Calculated properties

1. Si (silicon), Ge–Zn defect pair (GeSi–ZnSi), charge -1, spin 1/2, about Cs symmetry, nucleus: Si with 4 Si at 2.36 Å, 3.81 Å from the atom with the most spin, mean of 2 alike: HSE06 (remark: sensitive to the k-mesh; the isotropic part lacks core polarization) ²⁹Si Fermi contact term -17.4 MHz, ²⁹Si anisotropic hyperfine parameter b (with A∥ = a + 2b) -4.80 MHz
2. 4H-SiC (P63mc), interstitial C next to interstitial H, 4H polytype, charge 0, spin 1/2, about Cs symmetry, nucleus: Si with 4 C at 1.77 to 1.89 Å, 1.77 Å from the atom with the most spin: HSE06 (remark: the isotropic part lacks core polarization) ²⁹Si Fermi contact term 31.4 MHz, ²⁹Si anisotropic hyperfine parameter b (with A∥ = a + 2b) 0.80 MHz
3. β-silicon nitride (P63/m, hexagonal), C–O defect pair (CSi–ON), charge -2, spin 1/2, on the N site with 3 Si at a mean 1.74 Å, about C1 symmetry, nucleus: Si with 1 O at 1.64 Å, 3 N at 1.75 to 2.08 Å and 1 C at 1.95 Å, 1.95 Å from the atom with the most spin: r²SCAN on HSE06 geometries (remark: the isotropic part lacks core polarization) ²⁹Si Fermi contact term 41.4 MHz, ²⁹Si anisotropic hyperfine parameter b (with A∥ = a + 2b) 1.98 MHz
4. low quartz (silica), Al–N defect pair (AlSi–NO), charge 0, spin 1, about C1 symmetry, nucleus: Si with 3 O at 1.59 Å and 1 N at 1.77 Å, 1.77 Å from the atom with the most spin: DD-PBE0 on HSE06 geometries (remark: the isotropic part lacks core polarization) ²⁹Si Fermi contact term 29.6 MHz, ²⁹Si anisotropic hyperfine parameter b (with A∥ = a + 2b) -0.83 MHz
5. zincblende Si0.5Ge0.5, vacancy–vacancy defect pair (VGe–VSi), an ordered alloy, charge -3, spin 1/2, about C1 symmetry, nucleus: Si with 4 Ge at 2.41 to 2.45 Å, 5.69 Å from the atom with the most spin: HSE06 (remark: sensitive to the k-mesh; the isotropic part lacks core polarization) ²⁹Si Fermi contact term -37.3 MHz, ²⁹Si anisotropic hyperfine parameter b (with A∥ = a + 2b) -5.19 MHz